Calculated properties

Calculations on an Al atom (bonded to 5 O at 1.76 to 2.04 Å; 2.2 Å from the defect's centre; 2.5 Å into the amorphous Al2O3 from the interface) at an O vacancy (charge +2; 1.9 Å into the amorphous Al2O3 from the interface) in a stack of bilayer of a-Al<sub>2</sub>O<sub>3</sub> on top of a-InGa<sub>3</sub>Zn<sub>2</sub>O<sub>8</sub> with PBEsol ΔSCF on HSE06 geometries (remark: atoms' shifts narrowly missed their lab check; one small model of the interface; the frozen core made Al's shifts 12% off in test molecules) yield an Al 2p chemical shift relative to the same atom in the absence of the defect of 1.14 eV, an Al 2p core-level shift in the initial-state approximation, with respect to the same atom in the absence of the defect of 1.11 eV and an Al 2p ΔBE, final-state part (with defect minus without, same atom) of 0.03 eV.
Calculations on an Al atom (bonded to 3 O at 1.72 to 1.87 Å and 1 N at 1.82 Å; bonded to the added N; 2.0 Å into the amorphous Al2O3 from the interface) at an O vacancy with added N (charge -1; 1.8 Å into the amorphous Al2O3 from the interface) in a stack of bilayer of a-Al<sub>2</sub>O<sub>3</sub> on top of a-InGaZnO<sub>4</sub> with PBEsol ΔSCF on HSE06 geometries (remark: atoms' shifts narrowly missed their lab check; one small model of the interface; the frozen core made Al's shifts 12% off in test molecules) yield an Al 2p chemical shift relative to the same atom in the absence of the defect of -1.00 eV, an Al 2p core-level shift in the initial-state approximation, with respect to the same atom in the absence of the defect of -0.85 eV and an Al 2p ΔBE, final-state part (with defect minus without, same atom) of -0.15 eV.
Calculations on an Al atom (bonded to 4 O at 1.76 to 2.04 Å and 1 N at 1.85 Å; bonded to the added N; 2.6 Å into the amorphous Al2O3 from the electrode's outer plane) at N on O's site (1.0 Å outside the electrode's outer plane) in a stack of amorphous Al<sub>2</sub>O<sub>3</sub> film with Mo(110) top and bottom electrodes and 6.2 × 10¹⁴ cm⁻² of extra oxygen with LAK ΔSCF on r2SCAN geometries (remark: atoms' shifts narrowly missed their lab check; one small model of the interface; the stack has a lower, rebuilt form; includes a wider rearrangement of the stack; atoms move off their sites; the frozen core made Al's shifts 12% off in test molecules) yield an Al 2p chemical shift relative to the same atom in the absence of the defect of -0.35 eV.
Calculations on Al on Hf's site next to Y on Hf's site in monoclinic HfO2 (P21/c) (charge -2, atom: Al with 6 O at 1.86 to 2.12 Å, part of the defect) with PBEsol ΔSCF on r2SCAN geometries (remark: such values missed their lab check, which had only other elements) yield an Al 2p core-level shift with respect to Al_Hf in the -1 charge state of -0.37 eV.
With r2SCAN ΔSCF on HSE06 geometries, we obtain for an Al atom (bonded to 4 O at 1.72 to 2.08 Å; 1.8 Å from the defect's centre; 1.6 Å into the amorphous Al2O3 from the interface) at an O vacancy (charge 0; 2.0 Å into the amorphous Al2O3 from the interface) in a stack of amorphous ZrO2 on amorphous Al2O3 (remark: atoms' shifts narrowly missed their lab check; one small model of the interface; the frozen core made Al's shifts 12% off in test molecules) an Al 2p chemical shift relative to the same atom in the absence of the defect of -0.78 eV.
Calculations on an Al atom (bonded to 1 O at 1.86 Å and 6 Ti at 2.73 to 3.18 Å; 2.8 Å from the defect's centre; in the electrode's outer plane) at Si on Ti's site (in the electrode's outer plane) in a stack of (001)-oriented monoclinic HfO<sub>2</sub> between (001)-oriented Ti<sub>3</sub>AlC electrodes with PBEsol ΔSCF on r2SCAN geometries (remark: atoms' shifts narrowly missed their lab check; one small model of the interface; atoms move off their sites; the stack's own moments are left out; the frozen core made Al's shifts 12% off in test molecules) yield an Al 2p chemical shift relative to the same atom in the absence of the defect of 0.71 eV, an Al 2p core-level shift in the initial-state approximation, with respect to the same atom in the absence of the defect of 0.50 eV and an Al 2p ΔBE, final-state part (with defect minus without, same atom) of 0.21 eV.
Calculations on an Al atom (bonded to 4 N at 1.89 to 1.91 Å; 3.9 Å from the defect's centre; 1.6 Å into the Al0.25Ga0.75N from the interface at the Ga face (0001) of GaN) at interstitial H (charge +1; 0.2 Å into the Al0.25Ga0.75N from the interface at the Ga face (0001) of GaN) in a stack of fully strained Al<sub>0.25</sub>Ga<sub>0.75</sub>N on (0001) GaN with HSE06 ΔSCF (remark: atoms' shifts narrowly missed their lab check; one small model of the interface; the alloy is an ordered stand-in; the frozen core made Al's shifts 12% off in test molecules) yield an Al 2p chemical shift relative to the same atom in the absence of the defect of 0.27 eV.
With HSE06 ΔSCF, we obtain for an Al atom (bonded to 1 O at 1.77 Å, 1 F at 1.79 Å and 2 N at 1.86 to 1.89 Å; bonded to the added F; 0.6 Å into the Al0.25Ga0.75N from the interface at the Ga face (0001) of Al0.25Ga0.75N) at an N vacancy with added F (charge 0; 0.6 Å into the Al0.25Ga0.75N from the interface at the Ga face (0001) of Al0.25Ga0.75N) in a stack of Al<sub>2</sub>O<sub>3</sub>/Al<sub>0.25</sub>Ga<sub>0.75</sub>N(0001) (remark: atoms' shifts narrowly missed their lab check; one small model of the interface; the glass has partly ordered; the frozen core made Al's shifts 12% off in test molecules) an Al 2p chemical shift relative to the same atom in the absence of the defect of 0.76 eV.